{"compound": "Pt2Mo-type MoNi2", "space_group": "Immm", "system": "(001) surface, 15.2 Å film", "method": "PBE", "remark": "doubtful: it includes the strain energy of another functional's geometry", "surface energy [J/m²]": 2.53}